DFT results

Q: What does DFT (r2SCAN) give for the (0001) surface of Zr3Ti2Si3 (P63/mcm)?
A: The surface formation energy is 1.97 J m⁻².